Computed values

When the etch step *GaCl + HCl(g) → *GaCl-Cl + H (on 1 P), where Cl is shared with Ga (HCl splitting its H-Cl bond; once the site has reacted with 1 HCl) on clean GaP(110) (1.25 nm² slab cell) is calculated with r²SCAN+rVV10, the length of the new Ga-Cl bond in the product is 2.37 Å.